Calculations on InBPAs [Pmm2, #25] with PBE yield an incompressibility of 82 GPa.
With PBEsol, we obtain for half-Heusler HfCoBi [F-43m] an incompressibility of 139 GPa.
With SevenNet-0 (machine-learned potential), we obtain for ordered Mg0.5Zn0.5Se [P4/mmm, #123] an incompressibility of 67 GPa.
Calculations on TaPt3 [Pm-3m, #221] with LDA yield an incompressibility of 306 GPa.
Calculations on In3PAsSb [P3m1, #156] with PET-MAD-S 1.6 (machine-learned potential) yield an incompressibility of 53 GPa.
With PET-MAD-S 1.6 (machine-learned potential), we obtain for NbWMoSi6 [Fmm2, #42] an incompressibility of 180 GPa.
Calculations on CuAu3 [Pm-3m] with SevenNet-l3i5 (machine-learned potential) yield an incompressibility of 136 GPa.
With PET-OMat-S (machine-learned potential), we obtain for B2NAs [P3m1] (on the lattice of B2NP) an incompressibility of 264 GPa.
With PET-MAD-S 1.6 (machine-learned potential), we obtain for TaPtSi2 [Pmn21, #31] an incompressibility of 162 GPa.
Calculations on Tl2WCl6 [Fm-3m, #225] with PET-OMAD-S (machine-learned potential) yield an incompressibility of 20 GPa.
Calculations on InLiS [P4/mmm, #123] with AM05 yield an incompressibility of 32 GPa.
With SevenNet-0+D3(BJ) (machine-learned potential), we obtain for Mg2Zn5STe6 [R3m, #160] an incompressibility of 46 GPa.